First-principles data

cubic LiAlC [F-43m] / DFT (r2SCAN) / density: 2.61 g/cm³ / energy relative to the most stable decomposition products: 30 meV per atom / cohesion energy: 4.47 eV/atom
Ca4HoO(BO3)3 [Cm] / DFT (r2SCAN) / mean atomic volume: 12.3 Å³/atom
hexagonal NaSnP [P63mc] / hybrid DFT (HSE06) / calculated minimum vertical gap between the valence and conduction bands: 1.79 eV
rhombohedral CeCmO4 [R-3m] / DFT (r2SCAN) / modulus of rigidity: 37 GPa / Young's modulus E: 104 GPa
orthorhombic Sr2Hg4Nb3O10 [Cmmm] / r²SCAN+rVV10 / minimum principal-axis plasma energy ħω_p,min: 0.13 eV / second-largest principal plasma energy ħω_p as a fraction of the largest: 0.72 / solar absorption efficiency of a flat surface: 64 % / visible light transmittance of a film 10 nm thick: 57 % / −Re(ε)/Im(ε) at a wavelength of 633 nm: 0.00 / reflectivity R(λ = 633 nm): 38 %
RuAsSe [P21/c], (001) surface / r²SCAN+rVV10 / surface energy γ: 1.44 J m⁻²
NaScTi2O6 [C2/c] / hybrid DFT (HSE06) / calculated energy band gap: 5.58 eV
monoclinic Zr9S2 [P21/c], (010)-oriented surface / DFT (r2SCAN) / surface energy γ: 1.62 J m⁻²
monoclinic ordered GaTiTa0.75Nb0.25O6 [Pm], (100)-oriented surface / r²SCAN+rVV10 / surface energy γ: 1.28 J m⁻²
cubic Pb4Re6O19 [I23] / a learned potential, quasi-harmonic to first order, on a structure that the potential relaxed and DFT didn't / thermal expansion coefficient along the c axis at 300 K from a machine-learned potential: 7.1 ppm/°C
Ni(NO3)2 [Pa-3], temperature: 300 / r²SCAN+U (remark: without scattering by spins) / largest eigenvalue of κ_lat (r2SCAN+U, phonon BTE, T = 300 K): 2.03 W/(m·K) / average lattice thermal conductivity of the isotopically pure crystal at 300 K (BTE, r2SCAN+U): 2.04 W/(m·K) / κ_L along a at 300 K (BTE, r2SCAN+U): 2.03 W/(m·K) / r2SCAN+U phonon thermal conductivity in the b direction at 300 K from the Boltzmann transport equation: 2.03 W/(m·K) / lattice thermal conductivity along the c axis at 300 K (BTE, r2SCAN+U): 2.03 W/(m·K)
trigonal ordered K1.5Na0.5BeF4 [P-3m1] / DFT (r2SCAN) / net spin moment: 0.00 μ_B/atom